Calculated properties

We ran G0W0@r2SCAN on Cd3Si2I6F8 (space group P-3) (start: r²SCAN) and found that its smallest direct quasiparticle gap from G0W0 on top of r2SCAN is 4.56 eV and its ΔEg (direct minus fundamental, G0W0 from r²SCAN) is 0.21 eV.
When ThCoGa (space group P4/nmm, tetragonal) is calculated with DFT (r2SCAN), the volume per atom is 20.4 Å3/atom.